First-principles data

At the DFT (r2SCAN) level, an interstitial N2 molecule in amorphous In-Ga-Zn oxide (In:Ga:Zn = 1:3:2) (at a site beside a void where it rests at charge 0 as an N2 molecule, with N bonded to no metal, and N bonded to no metal, Fermi level at the conduction band minimum, against N2 gas) (remark: a learned potential made the glass; not checked against measurements; without dispersion; one site in one model) shows a formation energy (charge 0) of 1.03 eV. According to hybrid DFT (HSE06), an O vacancy near the interface of Al2O3 on Si(001) (4.3 Å into the amorphous Al2O3 from interface 1, the upper (001) face of Si against Al2O3, at a site bonded to 3 Al, Fermi level at the VBM of Si, against O2 molecules) (remark: one site in one model; includes a wider rearrangement of the stack; not converged with the cell's size; a lower structure may be missing; not checked against measurements) has a formation energy (charge +2) of 3.48 eV. According to optB88-vdW//rev-vdW-DF2, adsorbed cyclo-CCHCHCHCHCH on the Si-terminated (210) surface of TiSi (indexed with b < c < a) (remark: the same calculation in rev-vdW-DF2 missed its lab check) has a formation energy (against CH4(g) and H2(g)) of 5.99 eV. At the DFT (r2SCAN) level, fluorine interstitial (F_i) in amorphous In-Zn oxide with In:Zn = 5:1 (at a site where it rests at charge -1 as a fluoride ion, with F bonded to In at 2.12 Å, In at 2.19 Å, In at 2.35 Å, Fermi level at the conduction band minimum, against ½F2) (remark: a learned potential made the glass; not checked against measurements; one site in one model) shows a formation energy (charge -1) of -3.21 eV. According to hybrid DFT (HSE06), interstitial Cl in amorphous Ga-Zn oxide (Ga:Zn = 1:5) (mean over sites, Fermi level at the conduction band minimum, against ½Cl2) (remark: a learned potential made the glass; not checked against measurements) has a formation energy (charge -1) of -1.37 eV. At the DD-PBE0 level, N_O in a-InGaZnO₄ (at an O site originally bonded to Zn at 1.91 Å, In at 2.09 Å, In at 2.18 Å, In at 2.27 Å, Fermi level at the conduction band minimum, against ½N2 and ½O2) (remark: a learned potential made the glass; not checked against measurements, and a related check on crystals missed; one site in one model) shows a formation energy (charge +1) of 7.07 eV and a formation energy (charge -1) of 3.26 eV. At the DD-PBE0 level, an interstitial O₂ molecule in a-InGaZnO of composition In:Ga:Zn = 1:1:2 (at a site beside a void where it rests at charge 0 as a triplet O2 molecule, with O bonded to no metal, and O bonded to no metal, Fermi level at the conduction band minimum, against O2 gas) (remark: a learned potential made the glass; not checked against measurements, and a related check on crystals missed; without dispersion; one site in one model) shows a formation energy (charge 0) of 0.51 eV, a formation energy (charge -1) of -0.91 eV and a formation energy (charge -2) of -1.48 eV. According to r²SCAN+rVV10//rev-vdW-DF2, cyclo-C(CHCH₃)CHCH(O)CHCHCH_ads at the Mo(111) surface (remark: the same calculation in rev-vdW-DF2 missed its lab check) has a formation energy (against CH4(g), H2O(g) and H2(g)) of 6.15 eV. At the DFT (r2SCAN) level, chlorine substituting for oxygen in amorphous indium gallium zinc oxide (In:Ga:Zn = 1:3:6) (at an O site originally bonded to Ga at 1.84 Å, Zn at 1.99 Å, Zn at 2.01 Å, Zn at 2.07 Å, Fermi level at the conduction band minimum, against ½Cl2 and ½O2) (remark: a learned potential made the glass; not checked against measurements; one site in one model) shows a formation energy (charge +1) of 1.50 eV. According to HISS, an O-O dimer formed by self-trapped holes (peroxide, defect charge +2) in an amorphous oxide with cation ratio In:Ga:Zn = 3:1:2 (on atoms within a few Å of an O site at the top of the valence band, originally bonded to Zn at 1.86 Å, Zn at 1.92 Å, Zn at 1.96 Å, Fermi level at the conduction band minimum, against the perfect film) (remark: a learned potential made the glass; not checked against measurements, and a related check on crystals missed; one site in one model) has a formation energy (charge +2) of 3.30 eV. At the RPBE//rev-vdW-DF2 level, N(CH₃)₂ on Si-terminated hexagonal MoSi₂(101̄1) (remark: the same calculation in rev-vdW-DF2 missed its lab check) shows a formation energy (against CH4(g), NH3(g) and H2(g)) of 1.94 eV. At the r²SCAN+rVV10//rev-vdW-DF2 level, C* on W(110) (remark: the same calculation in rev-vdW-DF2 missed its lab check) shows a formation energy (against CH4(g) and H2(g)) of 0.68 eV.